Calculated properties

As4 Co1 Fe1 (P2/m, #10), germanium substituting for arsenic (next to 1 As, 2 Co and 1 Fe), 1-in-16 replacement / GGA-PBEsol / a: 5.213 Å / lattice parameter b: 2.885 Å / unit-cell edge length c: 5.890 Å / average bond length at the dopant site (4 nearest neighbors): 2.408 Å / volumetric strain based on volume per atom: -0.305 %
Mg4Pd3Cu (C2/m) / r2SCAN meta-GGA / a: 7.696 Å / lattice parameter b: 4.462 Å / unit-cell edge length c: 7.707 Å / density: 6.375 g cm⁻³ / average nearest-neighbor distance ⟨d_NN⟩: 2.718 Å / average bond length from Pd to its 8 closest atoms: 2.728 Å
ordered Ga0.4Al0.6P (C2, #5) / HSE06 hybrid DFT / a: 12.23 Å / lattice parameter b: 5.465 Å / unit-cell edge length c: 8.644 Å / density: 3.052 g cm⁻³ / average nearest-neighbor distance ⟨d_NN⟩: 2.366 Å / interaxial angle β in the conventional cell: 135.0 °
Al1 Au2 Ba1 Sn1 (P4/nmm, #129) / r2SCAN meta-GGA / a: 4.787 Å / unit-cell edge length c: 10.71 Å
S7 Se1 Sn3 Zr1 (P1, #1), bromine substituting for sulfur (site 3 of 7), 1-in-14 replacement / r2SCAN+D3(BJ) / a: 3.685 Å / lattice parameter b: 6.499 Å / unit-cell edge length c: 12.55 Å / average bond length at the dopant site (3 nearest neighbors): 2.849 Å / volumetric strain based on volume per atom: 2.251 %
Cd3 Hg3 Se8 Zn2 (Cmm2, #35) / r2SCAN meta-GGA / a: 8.530 Å / lattice parameter b: 8.534 Å / unit-cell edge length c: 12.06 Å
Ca3 Zn4 (C2/m, #12) / r2SCAN meta-GGA / a: 5.967 Å / lattice parameter b: 19.14 Å / unit-cell edge length c: 3.995 Å
Al3 Pd1 Si2 Y3 (P-62m, #189) / r2SCAN meta-GGA / a: 6.880 Å / unit-cell edge length c: 4.255 Å / density: 4.857 g cm⁻³ / average nearest-neighbor distance ⟨d_NN⟩: 2.746 Å / min. internuclear distance: 2.680 Å
AgNCO (R-3), B substituting for N, 1 in 12 / HSE06 hybrid DFT / a: 16.09 Å / unit-cell edge length c: 5.803 Å / average bond length at the dopant site (2 nearest neighbors): 1.348 Å / volumetric strain based on volume per atom: 0.606 %
MgS (magnesium sulfide) (P42/mnm, #136) / HSE06 hybrid DFT / a: 6.829 Å / unit-cell edge length c: 4.055 Å / density: 1.980 g cm⁻³ / average nearest-neighbor distance ⟨d_NN⟩: 2.431 Å / min. internuclear distance: 2.431 Å; vs measured: MgS (cubic, Fm-3m): density = 2.68 g/cm³ (298 K)
Pb1 Sn4 Te5 (I4/m, #87) / r2SCAN meta-GGA / a: 10.13 Å / unit-cell edge length c: 6.405 Å / density: 6.671 g cm⁻³ / average nearest-neighbor distance ⟨d_NN⟩: 3.176 Å / average bond length from Sn to its 6 closest atoms: 3.195 Å
Al3 As1 P2 (P-4m2, #115), silicon substituting for aluminum (site 4 of 4), 1-in-24 replacement / r2SCAN meta-GGA / a: 3.917 Å / unit-cell edge length c: 16.57 Å / average bond length at the dopant site (4 nearest neighbors): 2.388 Å / volumetric strain based on volume per atom: -0.545 %